crystal & symmetry & functional & DOS_bulk(E$_{F}$) [states/(eV atom)] \\
\hline
Pt2Si & I4/mmm & PBEsol on rescaled r²SCAN geometries & 0.248 \\